First-principles data

compound & system & functional & remark & result \\
\hline
OH-terminated anatase TiO2(001) (4.7 terminal OH nm⁻²) & surface Ti atom (bonded to 6 O; 1.5 Å below the adsorbate-free surface's top heavy atom) beside intact adsorbed Hf(NMe2)4, areal coverage of 0.78 per square nanometer & r²SCAN ΔSCF on r²SCAN+rVV10 geometries & its lab check passed, but had no case like this; the real surface's full reconstruction is left out; its calibration, in a metal, may not carry over; at best metastable, as a reacted form is lower; less sure, as electrons probably drifted into a level that the hole pulls down; less sure for a transition metal in a compound & core-level Ti 2p3/2 binding energy (from the vacuum level of the adsorbate-free surface, calibrated to one measured line) 463.20 eV \\
TiN(100) (clean surface) & surface Ti atom (bonded to 5 N, and to O of the adsorbate; 0.2 Å above the adsorbate-free surface's top heavy atom) beside the adsorbed product of the step H2O → OH* + H* (H2O dissociates at a bond to H), areal coverage of 0.86 per square nanometer & PBEsol ΔSCF on r²SCAN+rVV10 geometries & its lab check passed, but had no case like this; its calibration, in a metal, may not carry over; the product may have lower forms & core-level Ti 2p3/2 binding energy (from the Fermi level, calibrated to one measured line) 455.49 eV \\
TiN(111)–orthorhombic Hf0.5Zr0.5O2–TiN(111) sandwich structure with its oxygen content raised by 5.6 atoms/nm² & Ti atom (bonded to 3 N at 2.08 to 2.09 Å and 2 O at 2.17 to 2.28 Å; 3.3 Å from the defect's centre; in the electrode's outer plane that the polarization points towards) at H on O's site (1.9 Å into the orthorhombic Hf0.5Zr0.5O2 from the electrode's outer plane that the polarization points towards) in a stack & PBEsol ΔSCF on r²SCAN geometries & atoms' shifts narrowly missed their lab check; one small model of the interface; the oxide has a head-to-head domain wall & core-level Ti 2p3/2 binding energy (from the Fermi level, calibrated to one measured line) 455.17 eV; core-level Ti 2p binding-energy shift (relative to the mean line inside the electrode without the defect) -0.43 eV; initial-state part of the Ti 2p shift (relative to the mean line inside the electrode without the defect) -0.28 eV; final-state (screening) part of the Ti 2p shift (relative to the mean line inside the electrode without the defect) -0.15 eV \\